6.25 cat.% Sc-doped tetragonal ZrO2 (P42/nmc) with 1.56% compensating plus 3.12% uncompensated vacancies on the O sites, stress-free, one quasi-random Zr30Sc2O61 cell; r2SCAN+rVV10; cell volume per cation 33.26 Å³
Mo(110) with 0.9 F/nm² on the terrace, etch step *Mo + *F → MoF(g) (the Mo is an adatom, and takes F from the terrace), 1.12 nm² cell; transition-state theory on r2SCAN+rVV10 (remark: not checked against measurements; a higher saddle may lie on the way; the products lie above the transition state); log10 of the rate constant of the barrier-crossing step at 25 °C, with k in s⁻¹ 4.5; log10 of the rate constant of the barrier-crossing step at 250 °C, with k in s⁻¹ 8.2; log10 of the rate constant of the barrier-crossing step at 600 °C, with k in s⁻¹ 10.1
amorphous SiO2 with 4.1 OH/nm², reaction O-H* + Mo(cht)(CO)3 → O-Mo(CO)3(cht·H)* (Mo(cht)(CO)3 = tricarbonyl(cycloheptatriene)molybdenum) at a full inhibitor layer of trimethoxy(propyl)silane (bound by Si(nPr)(OMe)3 + H* → SiC5H13O2* + CH4O; 2.8 per nm²), 1.45 nm² cell, gas at 10 Pa; transition-state theory on optB88-vdW//r2SCAN+rVV10 (remark: not checked against measurements; from a constrained structure, not a true saddle; one patch of a glass that a learned potential made; the final products' energy is unknown; the slab has a lower form; with estimated vibrations); log10 of the net turnover frequency in s⁻¹ at 150 °C, neglecting competing reactions -25.6; log10 of the net turnover frequency in s⁻¹ at 250 °C, neglecting competing reactions -21.0; log10 of the net turnover frequency in s⁻¹ at 350 °C, neglecting competing reactions -17.8
InGaZnO4 (amorphous, low density, 4.75 g/cm³), In atom (bonded to 5 O at 2.05 to 2.41 Å), defect-free, quenched sample 6; r2SCAN meta-GGA (remark: such values missed their lab check, which had only other elements; a learned potential made the glass; the sign means little, as η is near 1); ¹¹⁵In quadrupole coupling C_Q (eQV_zz/h) -257 MHz; quadrupole asymmetry parameter η 0.94
a 4-layer stack of WS2 in AbA BcB CbC BcB stacking, sites lettered from the bottom, anions in capitals; DFT-LDA (remark: not checked against measurements); interlayer spacing between layers 1 and 2 from the bottom (nearest atomic planes) 2.939 Å; interlayer spacing between layers 2 and 3 from the bottom (nearest atomic planes) 2.948 Å; interlayer spacing between layers 3 and 4 from the bottom (nearest atomic planes) 2.946 Å
pristine Ru(0001), reaction Hf(NMe2)4 → Hf(NMe2)3* + NMe2* (Hf(NMe2)4 = tetrakis(dimethylamido)hafnium) at a full inhibitor layer of methoxytrimethylsilane (bound by SiMe3(OMe) → SiC4H11O* + ½ H2; 2.5 per nm²), 1.57 nm² cell; r2SCAN+rVV10 (remark: not checked against measurements; from a constrained structure, not a true saddle; the inhibitors move aside, over an unknown barrier); ΔETS (vs. separated reactants) 0.49 eV; ETS − EIS, with the adsorbed state as initial state (IS) 1.23 eV; increase in TS energy caused by the inhibitor, relative to the uninhibited surface, each at its best site 3.69 eV
surface step SiBr(ads) → Br(ads) + Si(ads) on NbSi2(10-12) with Si termination; optB88-vdW//rev-vdW-DF2 (remark: the same calculation in rev-vdW-DF2 missed its lab check; no saddle, as the path falls straight to the products); barrier along the proposed path, relative to the adsorbed reactant 0.55 eV
monoclinic HfO2 (No. 14), Sn on the Hf site (Sn_{Hf}), charge -2, no free-carrier scattering, 1e20 defects/cm³, averaged over directions; HSE06 (partly with r2SCAN force constants) + T-matrix and Boltzmann transport (remark: the same calculation in r2SCAN missed its lab check on dopants that give free carriers; the defect's scattering is probably a little low; the host's anharmonic force constants fit less well than usual); κL (300 K, defect IFC perturbation only) 10.4 W m-1 K-1
gadolinium-doped wurtzite GaN (41.7% of cation sites), stress-free, one quasi-random Ga28Gd20N48 cell, uniform polarization reversal through the layered hexagonal structure; r2SCAN+rVV10 (remark: not checked against measurements); barrier height for polarization switching 204.3 meV per formula unit; energy of the switched state relative to the initial state, with the dopant sites unchanged -9.4 meV per formula unit
amorphous In-Ga-Zn-O (In:Ga:Zn = 2:1:1), O atom (bonded to 2 In, 1 Ga and 1 Zn at 1.89 to 2.37 Å), defect-free, quenched sample 5; r2SCAN meta-GGA (remark: such values missed their lab check; a learned potential made the glass); ¹⁷O quadrupole coupling constant (C_Q) 3.19 MHz; quadrupole asymmetry parameter η 0.19
zinc blende SiGe (No. 216), Sb-vacancy pair (Sb_{Si}–V_{Ge}), an ordered alloy, net spin 1 μB at charge 0 and 0 μB at charge -1; HSE06 hybrid DFT (remark: the same atoms are lower as another defect; may be a broken-symmetry spin state; it has rearranged away from the named sites; a lower electronic state was found; such energies were too low in their lab check); vertical emission energy for recombination of a conduction band electron with the defect in charge state 0 0.28 eV; E_abs for electron photoemission to the conduction band from q = -1 (vertical) 0.79 eV; vertical PL energy, valence band hole captured by the defect at q = -1 0.31 eV; vertical valence-band-to-defect transition energy, initial charge 0 0.81 eV
an adlayer of chd on Ru/Si-terminated CsCl-type RuSi(110), 1.7 nm² cell, chd: 1,3-cyclohexadiene; r2SCAN+rVV10//rev-vdW-DF2 (remark: not checked against measurements; at best metastable in rev-vdW-DF2; a forced packing, past saturation); E_ads per adsorbate at 4.1 nm⁻² (average, negative = bound) -0.32 eV
Zn-Ta co-doped wurtzite AlN with 33.3% Zn and 16.7% Ta on the cation sites, stress-free, one quasi-random Al24Zn16Ta8N48 cell, single domain; DFT (PBEsol) (remark: not checked against measurements; linear only in small strains); elastic tensor component C11 279 GPa; elastic tensor component C12 131 GPa; elastic tensor component C13 116 GPa; elastic tensor component C33 214 GPa; elastic tensor component C44 75 GPa
amorphous In-Ga-Zn-O (In:Ga:Zn = 2:1:2), O atom (neighbours Zn at 1.87 Å (which has 4 O), Zn at 1.91 Å (4 O), In at 2.03 Å (5 O); 3.4 Å from the defect) at an O vacancy holding one H (charge -1; as H on metal; the missing O was bonded to 2 In and 2 Zn; nearest metals Zn at 2.0 Å, In at 2.1 Å, In at 2.3 Å, Zn at 2.4 Å and Ga at 2.7 Å); r2SCAN meta-GGA (remark: not checked against measurements; a learned potential made the glass; it may ionize in a larger cell; metals trap two of the electrons, and in HSE06 such forms are almost never as stable as charge +1; without the cell's charged background, about 0.2 eV higher per unit of positive charge; with the core hole its sign may differ); O 1s XPS binding energy shift (initial-state approximation) referenced to the mean of all O sites in the defect-free film -0.62 eV; O 1s binding energy shift without final-state effects, relative to the same atom in the absence of the defect -0.57 eV
reaction Mo((CH3)3CN)2(N(CH3)2)(NH)* → Mo((CH3)3CN)2(NH)* + N(CH3)2* on Mo/N-terminated β-Mo2N(001); optB88-vdW//rev-vdW-DF2 (remark: the same calculation in rev-vdW-DF2 missed its lab check; the program warned about an electronic state); ETS − EIS, with the adsorbed reactant as initial state 0.86 eV
amorphous Si3N4 film surface with NH2 and NH site densities of 4.3 and 4.3 nm⁻², respectively, tetrakis(dimethylamido)hafnium adsorbed on a full inhibitor layer of CF3COOH (bound by CF3COOH + NH2* → C2O2F3* + NH3; 3.4 per nm²), 1.16 nm² cell; rev-vdW-DF2//r2SCAN+rVV10 (remark: not checked against measurements; one patch of a glass that a learned potential made; the slab has a lower form); molecular ΔE_ads (negative for binding) -0.62 eV
AlN, O-vacancy pair (O_{N}–V_{N}), in the lowest form on its migration path; HSE06 hybrid DFT (remark: the pair may not be bound; a rival form or path lies close; not checked against measurements); lowest eigenvalue of the elastic dipole tensor in charge state +2, with the Fermi level at the VBM (positive for lattice expansion) -7.8 eV; middle principal elastic dipole moment at charge +2, Fermi level at VBM (sign convention: positive expands the crystal) -7.5 eV; maximum eigenvalue of the elastic dipole tensor Pij for q = +2 and EF = E_VBM (positive = expansive) 9.3 eV
bare Ir(111), surface Ir atom (bonded to 9 Ir, and to Ti of the adsorbate; level with the adsorbate-free surface's top heavy atom) beside intact adsorbed TiF4, coverage 0.98 per nm²; r2SCAN ΔSCF on r2SCAN+rVV10 geometries (remark: its lab check passed, but had no case like this); EB(Ir 4f7/2) (EF = 0, calibrated to one experimental line) 60.39 eV; binding energy offset of the iridium 4f7/2 photoemission peak from the substrate's own peak -0.42 eV; initial-state contribution to the substrate-referenced iridium 4f7/2 binding-energy shift -0.59 eV; final-state relaxation term in BE(Ir 4f7/2) − BE(substrate Ir 4f7/2) 0.17 eV
gaseous SO2F⁻, singlet, anion of: fluorodioxosulfur; ωB97X-D3(BJ); Hirshfeld charge on S 0.20 e; Hirshfeld net atomic charge on each oxygen -0.45 e; Hirshfeld charge on F -0.30 e
4H-SiC (P63mc) doped with aluminum to 1.0×10²¹ cm⁻³ (2.08% of the carbon sites), periodic array of neutral dopants, site beside 4 Si (hexagonal), at the undoped r2SCAN lattice, site symmetry 3m, no spin-orbit coupling; TASK on r2SCAN geometries (remark: not checked against measurements; another form is close in energy, and other methods may prefer it); doping-induced energy shift of the lowest sublevel of the split minority-spin conduction band minimum -0.134 eV; spectral weight, lowest split CBM level (minority spin) 29 %; doping-induced shift of the second-lowest level of the split conduction band edge (minority spin) 0.045 eV; minority-spin spectral weight carried by the second-lowest level arising from the splitting of the conduction band minimum (CBM) 65 %
formation of the Bi(SH)2⁺/SH⁻ ion pair in electron collisions with free Bi(SH)3 molecules; ωB97M-V//ωB97X-D3(BJ) (remark: not checked against measurements); 0 K thermochemical threshold energy 7.36 eV
electron-induced cleavage of a free CoF(OH) molecule into neutral CoF, the OH⁺ fragment ion and 2 outgoing electrons; PBE0-D3(BJ)//ωB97X-D3(BJ) (remark: not checked against measurements; a ground state's spin is unsure); 0 K thermochemical threshold energy 17.15 eV
NH3 adsorbed on Si-terminated tetragonal MoSi2(112), 1.24 nm² cell; harmonic free energies on optB88-vdW//rev-vdW-DF2 (remark: not checked against measurements; rough, and ignores reactions); θeq at 200 °C and 10 Pa NH3 0.0 per nm²; θeq at 300 °C and 10 Pa NH3 0.0 per nm²; θeq at 400 °C and 10 Pa NH3 0.0 per nm²
IrO2H⁺ + H + 2e⁻ channel in electron ionization of gaseous IrO2H2; ωB97M-V//ωB97X-D3(BJ) (remark: not checked against measurements); 0 K thermochemical threshold energy 12.80 eV